Simulation summary

(111) cubic Ba₂YNbO₆ surface in Fm3̄m, outermost layer half a layer of Y, subsurface BaO₃, from the bulk band edges by r2SCAN => IP 3.2 eV
Bi2MnCrO6 in P1, (110) surface, ending in O over O and O, from the bulk band edges by HSE06 => IP 5.1 eV
(314̄2) rhombohedral Sr₆CaSn(BO₃)₆ surface in R3̄, outermost layer Sr (out of Sr₃B₃O₅), subsurface O, half a layer of O, half a layer of O, Sr₂B₃O₅ (out of Sr₃B₃O₅) and O, from the bulk band edges by HSE06 => IP 6.5 eV
Hf2Pt2InSb in I-42d, (101) surface, ending in HfSb over Pt, from the bulk band edges by HSE06 => IP 4.4 eV
(101̄1) trigonal AlGeTe₃ surface in P3̄1m, outermost layer Te, subsurface Ge, from the bulk band edges by r²SCAN+rVV10 => IP 5.6 eV
(103) tetragonal Pr₂O₂Te surface in I4/mmm, outermost layer O, subsurface Pr₂Te, from the bulk band edges by HSE06 (remark: 4f levels left out) => IP 4.5 eV
Mn3WO6 in R-3, (01-12) surface, ending in MnO2 over Mn, from the bulk band edges by HSE06 => IP 5.3 eV
(001) orthorhombic IO₂F surface in P2₁2₁2₁, outermost layer O, subsurface F, from the bulk band edges by r²SCAN+rVV10 => IP 9.1 eV
(001) monoclinic Ni₂Si(P₂O₇)₂ surface in C2/c, outermost layer O, subsurface O and P, from the bulk band edges by r²SCAN+U => IP 9.6 eV
(201̄) monoclinic Cu₂Al₂SeS₃ surface in C2, outermost layer Cu, subsurface S, from the bulk band edges by HSE06 => IP 6.1 eV
(0001) rhombohedral Bi₂MnTe₄ surface in R3̄m, outermost layer Te, subsurface Bi, from the bulk band edges by HSE06 => IP 5.0 eV
thortveitite-type In2Ge2O7 in C2/m, (111) surface, ending in O over InO, from the bulk band edges by r2SCAN => IP 7.8 eV
(111̄) monoclinic Be₂Ge₂AsP₃ surface in C2, outermost layer BeP, subsurface GeP, from the bulk band edges by r2SCAN => IP 5.4 eV
orthorhombic NaUO₂(BO₃) in Pbcm, (010) facet, outermost layer O, subsurface U, from the bulk band edges by r2SCAN => IP 7.0 eV
shimazakiite-4O (Ca₂B₂O₅), (100) facet, outermost layer CaO₂ (out of Ca₂BO₄), subsurface B, half a layer of O, BO (out of Ca₂BO₄), Ca₂O₃ (out of Ca₂BO₄), B, half a layer of O, CaBO₂ (out of Ca₂BO₄) and Ca₂BO₄, from the bulk band edges by HSE06 => IP 6.6 eV
(111) monoclinic YCu₂O₄ surface in C2/c, outermost layer O, subsurface Cu, from the bulk band edges by r2SCAN => IP 5.7 eV
(001) monoclinic Y₂CrO₆ surface in C2/c, outermost layer YO, subsurface O, from the bulk band edges by HSE06 => IP 6.9 eV
bridgmanite (MgSiO₃), (120) facet, outermost layer O, subsurface O and MgO, from the bulk band edges by r2SCAN => IP 7.4 eV
(101̄) monoclinic Sn₄Se₃S surface in Pm, outermost layer Se, subsurface Sn, from the bulk band edges by HSE06 => IP 5.8 eV
Ni2Te3O8 in C2/c, (110) surface, ending in O over Ni, from the bulk band edges by HSE06 => IP 6.9 eV
(010) orthorhombic Ca₂TiO₄ surface in Pnma, outermost layer half a layer of Ca, subsurface O, from the bulk band edges by r2SCAN => IP 5.8 eV
Ti2FeNiSb2 in R3m, (01-12) surface, ending in 2 Sb over FeNi, from the bulk band edges by HSE06 => IP 5.1 eV
(001) orthorhombic Pr₃NbO₇ surface in Cmcm, outermost layer half a layer of PrNb, subsurface 2 O, from the bulk band edges by HSE06 (remark: 4f levels left out) => IP 6.2 eV
NbMoO4 in Cmmm, (111) surface, ending in 2 O over NbMo, from the bulk band edges by HSE06 => IP 5.0 eV